DFT results

formula; space group; case; experimental value; theory; remark; result
Ag-Cu-Al compound AgCuAl2; Pmmm; point defect V_Al[0], 32-atom cell, chemical potentials of the pure elements; -; r²SCAN; -; defect formation energy 0.1 eV
ruthenium aluminide (RuAl); R-3m; point defect Ge_Al, 1-in-16 doping, with -1.5% equibiaxial strain parallel to (111); -; PBEsol; -; "cell length a 4.145 angstrom; unit cell dimension c 5.209 angstrom; ⟨dNN⟩ (dopant site, 8-fold coordination) 2.534 angstrom; lattice volume change on a per-atom basis 0.028 %"
lithium niobium bismuth oxide (Li2NbBiO6); R-3; (11-20) face, 10.4 Å thick layer; -; PBEsol; -; conduction band minimum below the vacuum level 6.2 eV
V3W; Fm-3m; -; -; PBE; -; cell volume per atom 14 Å3/atom
tantalum niobium carbide (TaNbC2); Pmma; point defect Sn_Nb, on 1 of 8 sublattice sites; -; PET-MAD-S 1.6 (machine-learned potential); -; energy of substitution 4.9 eV
rhombohedral lanthanum aluminate(11-20) surface; R-3c; 10.7 Å thick layer; -; PBEsol; -; VBM depth below vacuum 6.3 eV
Hf-Nb compound Hf2Nb3; Fmmm; -; -; PET-MAD-S 1.6 (machine-learned potential); -; ΔEf 0.1 eV/atom
Ge2Sb2Te5; Cm; -; Ge2Sb2Te5 (layered tetradymite-like, P-3m1): formation enthalpy -96.16 kJ/mol (298 K, silver-saturated, extrapolated from 455-505 K, EMF of galvanic cells); vdW-DF-cx; doubtful: it includes the strain energy of another functional's geometry; ΔEf -0.1 eV/atom
BeGeAs2; R3m; (11-20) surface, 3.8 Å film; -; LDA; -; VBM depth below vacuum 5.5 eV
mercury zinc selenide (HgZn2Se3); Imm2; (1 0 0) face, 8.2 Å thick layer; -; RPBE; doubtful: it includes the strain energy of another functional's geometry; surface energy γ 0.1 J m-2
W-Mo-Pt compound WMoPt2; Pmm2; point defect Mn_Mo, on 1 of 8 sublattice sites; -; PBEsol; -; energy of substitution 0.3 eV
cadmium zinc selenide (CdZnSe2); P3m1; (11-20) face, 8.3 Å thick layer; -; r²SCAN; -; surface energy γ 0.3 J m-2
coesite (SiO2); C2/c; N substituting for O (site 3 of 5), 1 in 16; -; r²SCAN; doubtful; max. atomic spin moment ms 0.601 Bohr magnetons
YCI; C2/m; -; -; r2SCAN+rVV10; -; N(E) within ~0.4 eV of EF 0.254 states/eV per atom
nickel indium antimonide (Ni2InSb); Pmn21; (1 0 0) face, 3.8 Å thick layer; -; AM05; -; N(E) within ~0.2 eV of EF 0.754 states/eV per atom
lanthanum copper silicide (LaCu2Si2); I4/mmm; point defect As_Si, on 1 of 10 sublattice sites; -; r²SCAN; -; N(E) within ~0.4 eV of EF 0.222 states/eV per atom
scandium aluminum nitride (Sc2AlN3); P-3m1; (10-10) face, 5.4 Å thick layer; -; LDA; -; conduction band minimum below the vacuum level 3.4 eV
indium gallium aluminum phosphide (InGaAl2P4); P-4m2; point defect Bi_P (next to 2 Al and 2 Ga), doped with 12.5% bismuth; -; PBE; -; "theoretical max. energy gap near EF 0.944 eV; theoretical HOMO-LUMO energy gap ΔEHL 0.944 eV"
NaLiTaNbO6; R3; -; -; r²SCAN; -; "theoretical max. energy gap near EF 3.616 eV; theoretical HOMO-LUMO energy gap ΔEHL 3.616 eV"
tantalum niobium nitride (TaNbN2); P-6m2; -; -; SevenNet-0 (machine-learned potential); -; ΔEf -1.0 eV/atom
Sb2Se3; Pnma; sheet, 2 layers; bulk Sb2Se3 (Pnma): band gap 1.2 eV (300 K); LDA; -; theoretical energy band gap 0.7 eV
SnSiGe2; R3m; (11-20) surface, 8.2 Å film, hydrogen-capped; -; PBE+D3(BJ); -; conduction band minimum below the vacuum level 3.3 eV
InAlO3; P63/mmc; neutral In vacancy, 30-atom cell, from the pure elements; -; PBE; -; defect formation energy 8.2 eV
Ge3N2O3; Cmcm; -; -; PBE; -; effective mass of electrons 0.20 m0
delta-AuSn; P63/mmc; point defect Cd_Sn, on 1 of 16 sublattice sites; -; MACE-MPA-0 (machine-learned potential); -; energy of substitution 0.1 eV
calcium hexaboride (CaB6); Pm-3m; (1 1 0) face, 14.6 Å thick layer; -; LDA; doubtful: it includes the strain energy of another functional's geometry; surface energy γ 3.2 J m-2
h-TiAl2(1 0 0) surface; -; 7.9 Å thick layer; -; PBE; -; WF 4.2 eV
C2Si(11-20) surface; P3m1; 5.9 Å thick layer; -; Tersoff (force field); -; surface energy γ 0.8 J m-2
ε-tantalum nitride(10-10) surface; P-62m; 16.3 Å thick layer; TaN (phase not stated): work function 4.3 eV (film, approximate, gate metal); r2SCAN+SOC; -; WF 4.6 eV
monoclinic GaTe; C2/m; sheet, 3 layers; -; LDA; -; conduction band minimum below the vacuum level 4.1 eV
tungsten molybdenum oxide (WMoO6); Pmc21; ultrathin sheet, 1L nanosheet; -; rev-vdW-DF2; -; effective mass of electrons 0.50 m0
Sn2SSe; Amm2; ultrathin sheet, thickness of 4 layers; -; rev-vdW-DF2; -; "mean nearest-neighbor separation 2.664 angstrom; geometric thickness (center to center of the outermost atoms) 20.31 angstrom; mean layer spacing 5.822 angstrom"